First-principles data

When AgGa<sub>2</sub>AsSe<sub>2</sub> (#119) is calculated with r2SCAN+rVV10, the r2SCAN-BTE κ<sub>l</sub> ∥ a at 300 K is 2.23 W/m·K, the κ<sub>L</sub> along b at 300 K (r2SCAN, phonon BTE) is 2.23 W/m·K, the lattice thermal conductivity along the c axis at 300 K (BTE, r2SCAN) is 0.77 W/m·K, the phonon mean free path at which the normalized cumulative κ<sub>L</sub> reaches 0.5 (BTE with r2SCAN, T = 300 K) is 9.7 nm, the isotope-pure κ<sub>ph</sub> at T = 300 K, averaged over directions (BTE, r2SCAN) is 1.76 W/m·K and the four-phonon contribution to the total scattering rate of heat-carrying phonons at 300 K (BTE, r2SCAN) is 26.0 %.
We ran r²SCAN on SrSn<sub>2</sub>O<sub>3</sub> (#62) and found that its r2SCAN-BTE κ<sub>l</sub> ∥ a at 300 K is 2.36 W/m·K, its κ<sub>L</sub> along b at 300 K (r2SCAN, phonon BTE) is 5.80 W/m·K, its lattice thermal conductivity along the c axis at 300 K (BTE, r2SCAN) is 2.05 W/m·K, its phonon mean free path at which the normalized cumulative κ<sub>L</sub> reaches 0.5 (BTE with r2SCAN, T = 300 K) is 23.1 nm, its isotope-pure κ<sub>ph</sub> at T = 300 K, averaged over directions (BTE, r2SCAN) is 3.44 W/m·K and its four-phonon contribution to the total scattering rate of heat-carrying phonons at 300 K (BTE, r2SCAN) is 6.0 %.